DFT results

[GGA-PBEsol] ZnGeSe in P3m1: incompressibility = 67 GPa